Calculated properties

Compound; Symmetry; System; Method; Remark; Result
wurtzite GaN; P63mc; Ca on Ga's site next to interstitial H, charge +1, spin 1/2, about C1 symmetry, nucleus: Ga with 4 N at 1.92 to 1.96 Å, 1.96 Å from the atom with the most spin; r2SCAN on HSE06 geometries; -; "nuclear quadrupole coupling constant (NQCC) of gallium-69 15.5 MHz; spin density integrated over the atom's Voronoi cell -0.006 electrons"
InGaZnO4; P2/m, monoclinic; Ga monovacancy adjacent to substitutional W on the In site, Ga and Zn ordered in rows, charge -1, spin 1/2, on the In site with 6 O at a mean 2.19 Å, about C1 symmetry, nucleus: Ga with 5 O at 1.79 to 2.14 Å, 3.62 Å from the atom with the most spin; hybrid DFT (HSE06); "sensitive to the k-mesh; the sign means little, as η is near 1"; "nuclear quadrupole coupling constant (NQCC) of gallium-69 -41.1 MHz; electric field gradient asymmetry parameter 0.91"
beta-Ga2O3; C2/m, monoclinic; Ga monovacancy adjacent to substitutional In on the Ga site, charge -1, spin 1, on the Ga site with 4 O at a mean 1.84 Å and the Ga site with 6 O at a mean 2.00 Å, about Cs symmetry, nucleus: Ga with 6 O at 1.91 to 2.09 Å, 1.98 Å from the atom with the most spin, mean of 2 alike; PBEsol on HSE06 geometries; -; "nuclear quadrupole coupling constant (NQCC) of gallium-69 10.9 MHz; spin density integrated over the atom's Voronoi cell -0.005 electrons"
cubic diamond (C); -; substitutional Ga, charge +1, spin 1, about C3v symmetry, nucleus: Ga with 4 C at 1.76 to 1.82 Å, part of the defect, 1.82 Å from the atom with the most spin; PBEsol on HSE06 geometries; probably depends on the cell's size; "nuclear quadrupole coupling constant (NQCC) of gallium-69 -57.5 MHz; spin density integrated over the atom's Voronoi cell 0.113 electrons"
bixbyite In2O3; Ia-3; Ga on In's site next to Ga on In's site, charge +1, spin 1/2, on the In site with 6 O at a mean 2.18 Å and the In site with 6 O at a mean 2.19 Å, about C1 symmetry, nucleus: Ga with 6 O at 1.97 to 2.09 Å, part of the defect, 2.08 Å from the atom with the most spin; r2SCAN on HSE06 geometries; -; "nuclear quadrupole coupling constant (NQCC) of gallium-69 12.9 MHz; spin density integrated over the atom's Voronoi cell -0.008 electrons"